Calculated properties

r2SCAN ΔSCF on r2SCAN+rVV10 geometries run on hydroxylated monoclinic HfO2(001), with 7.6 bridging OH per nm², surface Hf atom (bonded to 6 O, and to Cl of the adsorbate; 1.1 Å below the adsorbate-free surface's top heavy atom) beside the adsorbed product of the step O-H* + TaCl5 → O-TaCl4* + HCl, coverage 0.95 per nm² (remark: its lab check passed, but had no case like this; the product may have lower forms; less sure for a transition metal in a compound) finished: Hf 4f7/2 core-level shift with respect to the substrate line = 0.31 eV, initial-state component of the Hf 4f7/2 binding energy shift with respect to the substrate line = 0.21 eV, screening component of the substrate-referenced hafnium 4f7/2 binding-energy shift = 0.10 eV